First-principles data

optPBE-vdW run on delta′-NbN in P63/mmc, +1.5% uniaxial strain along [11-20] finished: D(E) averaged from about 0.2 eV below to about 0.2 eV above EF = 0.212 states/eV per atom, ⟨vF⟩ = 4.345 10⁵ m/s, energy difference ΔE with respect to the unstrained lattice = 3.388 meV per atom, σ_uniaxial (tensile > 0) = 6.904 GPa